DFT results

KMoF4 (space group P4/mmm) by r2SCAN+U => formation energy -2.83 eV per atom